Calculated properties

vdW-DF3-opt2 predicts that Pb substituting for Bi in Zr6CuBi2 (P-62m) (25% Pb) has an electronic density of states near the Fermi level (within about 0.4 eV) of 0.944 states/eV per atom. HSE06+D3(BJ) gives sudovikovite (PtSe2) an electronic density of states near the Fermi level (within about 0.4 eV) of 0.132 states/eV per atom. r²SCAN-L predicts that Al2Ti (I4_1/amd, tetragonal) has an electronic density of states near the Fermi level (within about 0.4 eV) of 0.448 states/eV per atom. DFT-LDA predicts that Au at the Pt position in NiPt3Se8 (R-3m, rhombohedral) (1 in every 12 substituted) has an electronic density of states near the Fermi level (within about 0.4 eV) of 0.337 states/eV per atom. DFT-LDA gives ZrSb (Cmcm) an electronic density of states near the Fermi level (within about 0.4 eV) of 0.659 states/eV per atom. GAM gives GaMn2Ta (P4/mmm, tetragonal) an electronic density of states near the Fermi level (within about 0.4 eV) of 0.820 states/eV per atom, a spin polarization near the Fermi level of 5.44 % and a maximum site-projected spin moment of 2.297 Bohr magnetons. DFT (PBEsol) gives a neutral Al vacancy in AlAu2Pd3 (C2/m, monoclinic) (36 atoms/cell) an electronic density of states near the Fermi level (within about 0.4 eV) of 0.345 states/eV per atom. DFT (PBEsol) gives a neutral Sn-on-Cd antisite defect in Bi2SnCd (I-42d, tetragonal) (32 atoms/cell) an electronic density of states near the Fermi level (within about 0.4 eV) of 0.235 states/eV per atom. r2SCAN meta-GGA predicts that a neutral Th vacancy in cubic Laves phase Os2Th (24 atoms/cell) has an electronic density of states near the Fermi level (within about 0.4 eV) of 0.945 states/eV per atom. AM05 predicts that Pd substituting for Ti in CaTi2O4 (Cmcm) (1 in 12) has an electronic density of states near the Fermi level (within about 0.4 eV) of 0.384 states/eV per atom. HSE06 hybrid DFT predicts that Hf at the W position (6-fold site) in Al2W3Zr3C4 (P-3m1, trigonal) (1 in every 12 substituted) has an electronic density of states near the Fermi level (within about 0.4 eV) of 0.271 states/eV per atom. DFT (PBEsol) gives Rh6IrSc (Fm-3m, cubic) an electronic density of states near the Fermi level (within about 0.4 eV) of 0.899 states/eV per atom. HSE06 hybrid DFT gives a neutral Cu vacancy (next to 6 Cu and 6 Pt) in Cu3Pt2 (P4_2/m, tetragonal) (40 atoms/cell) an electronic density of states near the Fermi level (within about 0.4 eV) of 0.369 states/eV per atom. r2SCAN meta-GGA predicts that neutral interstitial Ge in La5Ge2Sb (Fmmm, orthorhombic) (32 atoms/cell) has an electronic density of states near the Fermi level (within about 0.4 eV) of 0.901 states/eV per atom. r²SCAN+SOC predicts that Ta at the Zr position in Pt5ZrSb (P4/mmm, tetragonal) (1 in every 4 substituted) has an electronic density of states near the Fermi level (within about 0.4 eV) of 0.494 states/eV per atom. r2SCAN meta-GGA gives S at the N position in Mn6CN2 (P-31m, trigonal) (1 in every 6 substituted) an electronic density of states near the Fermi level (within about 0.4 eV) of 0.541 states/eV per atom, a spin polarization near the Fermi level of -7.53 %, a net μ_spin per cell of 46.96 Bohr magnetons and a maximum site-projected spin moment of 2.757 Bohr magnetons.